Calculated properties

Compound	Space group	Method	Average volume per atom [A^3/atom]
MgCdS2	C2/m	r2SCAN	19
C10H18FNO3	P21	r2SCAN+rVV10	8